DFT results

Within PET-MAD-S 1.6 (machine-learned potential), a neutral missing C atom (V_C) (4-fold site) in NbSiC2 in P63mc, no. 186 (supercell size: 32 atoms, reference: pure elements) is found to have an E_f of 0.60 eV.
Neutral antisite Al on the Y sublattice (Al_Y) in YRu3AlSi in P-6m2, no. 187 (supercell size: 36 atoms, reference: pure elements) was studied in GGA-PBEsol, where its E_f equals 3.12 eV.
A neutral missing Si atom (V_Si) (next to 4 Ge, 1 Mo, 1 Si and 4 W) in W2MoGe2Si4 in Imm2, no. 44 (supercell size: 27 atoms, reference: pure elements) was studied in TPSS (remark: doubtful: it includes the strain energy of another functional's geometry), where its E_f equals 2.64 eV.
Within r²SCAN, a neutral missing Te atom (V_Te) (site 2 of 4) in W3MoS4Te4 in P3m1, no. 156 (supercell size: 36 atoms, reference: pure elements) (remark: doubtful: it includes the strain energy of another functional's geometry) is found to have an E_f of 1.50 eV.
A neutral missing Al atom (V_Al) (4-fold site) in Al4GeO8 in C2/m, no. 12 (supercell size: 26 atoms, reference: pure elements) was studied in GGA-PBEsol, where its E_f equals 12.23 eV.
Within GGA-PBEsol, a neutral missing Mo atom (V_Mo) in ordered W0.5Mo0.5N in P63/mmc, no. 194 (supercell size: 32 atoms, reference: pure elements) is found to have an E_f of 0.74 eV.
A neutral missing Ni atom (V_Ni) in TiNiSi2 in P4/mmm, no. 123 (supercell size: 32 atoms, reference: pure elements) was studied in GGA-PBEsol, where its E_f equals 1.09 eV.
Within SevenNet-l3i5 (machine-learned potential), a neutral Hf vacancy (site 1 of 2) in Hf3ZrO8 in Pmm2 (24-atom cell, from the pure elements) is found to have an E_f of 16.37 eV.
Within PET-MAD-S 1.6 (machine-learned potential), a neutral missing Ta atom (V_Ta) in ZrTa2C3 in P-3m1, no. 164 (supercell size: 24 atoms, reference: pure elements) is found to have an E_f of 5.83 eV.
Within r2SCAN+rVV10, neutral antisite Nb on the Ta sublattice (Nb_Ta) (site 5 of 5) in Ta5NbN6 in Pm, no. 6 (supercell size: 24 atoms, reference: pure elements) is found to have an E_f of 0.03 eV.
A neutral O interstitial in rhombohedral Bi in R-3m (32-atom cell, from the pure elements) was studied in SevenNet-l3i5 (machine-learned potential), where its E_f equals -0.81 eV.
A neutral Mg-on-Te antisite (site 1 of 5) in Mg2HgZn2Te5 in Cm (30-atom cell, from the pure elements) was studied in LDA (remark: doubtful: it includes the strain energy of another functional's geometry), where its E_f equals 2.74 eV.